Calculated properties

Q: What does r2SCAN+rVV10 give for Ce2GeAt2 (P-3m1)?
A: The absolute value of the spin moment μS at the Ce site (SOC included) is 1.01 μ_B.

Task: estimate the r2SCAN meta-GGA result for HfTi2Al3 (Cmmm).
Answer: absolute value of the spin moment μS at the Ti site (SOC included) 0.49 μ_B

Q: What does r2SCAN meta-GGA give for V5WMn4 (P4/mmm)?
A: The absolute value of the spin moment μS at the Mn site (SOC included) is 2.68 μ_B.

Q: What does r2SCAN meta-GGA give for Tl2CuZnF6 (I4/mmm)?
A: The absolute value of the spin moment μS at the Cu site (SOC included) is 0.76 μ_B.

Q: What does r2SCAN+U give for Bi2MnGaO6 (P1)?
A: The absolute value of the spin moment μS at the Mn site (SOC included) is 3.33 μ_B and the total spin magnetic moment with spin-orbit coupling is 4.00 μB per formula unit.

Task: estimate the r2SCAN+rVV10 result for UZr2S6 (P-31m).
Answer: absolute value of the spin moment μS at the U site (SOC included) 1.64 μ_B

Task: estimate the r2SCAN+rVV10 result for V2MoTe5Se (Cm).
Answer: absolute value of the spin moment μS at the V site (SOC included) 1.26 μ_B and absolute value of the spin moment μS at the Mo site (SOC included) 0.14 μ_B

Q: What does r2SCAN+U give for CsPu2F7 (Cmmm)?
A: The absolute value of the spin moment μS at the Pu site (SOC included) is 4.24 μ_B.

Q: What does r2SCAN meta-GGA give for FrLiCmO3 (Cmcm)?
A: The absolute local spin moment on curium including SOC is 5.55 μ_B and the total spin magnetic moment with spin-orbit coupling is 5.82 μB per formula unit.

Q: What does r2SCAN meta-GGA give for Gd5Sn4 (Pnma)?
A: The absolute value of the spin moment μS at the Gd site (SOC included) is 7.26 μ_B and the total spin magnetic moment with spin-orbit coupling is 37.88 μB per formula unit.

Q: What does r2SCAN meta-GGA give for Hf2FePdCu2Al2 (P-4m2)?
A: The absolute value of the spin moment μS at the Fe site (SOC included) is 1.93 μ_B.

Q: What does r2SCAN+rVV10 give for PuIBrF (R3m)?
A: The absolute value of the spin moment μS at the Pu site (SOC included) is 4.31 μ_B and the total spin magnetic moment with spin-orbit coupling is 4.84 μB per formula unit.

Task: estimate the r2SCAN meta-GGA result for Na2PdNpO6 (R-3).
Answer: absolute value of the spin moment μS at the Np site (SOC included) 0.93 μ_B

Q: What does r2SCAN meta-GGA give for Li4Sc3US8 (R-3m)?
A: The absolute value of the spin moment μS at the U site (SOC included) is 2.10 μ_B and the total spin magnetic moment with spin-orbit coupling is 2.85 μB per formula unit.

Task: estimate the r2SCAN meta-GGA result for PuVO5 (C2/c).
Answer: absolute value of the spin moment μS at the Pu site (SOC included) 2.50 μ_B and total spin magnetic moment with spin-orbit coupling 2.85 μB per formula unit

Q: What does r2SCAN meta-GGA give for HfNi5Pt6 (Cmmm)?
A: The absolute value of the spin moment μS at the Pt site (SOC included) is 0.21 μ_B and the total spin magnetic moment with spin-orbit coupling is 4.96 μB per formula unit.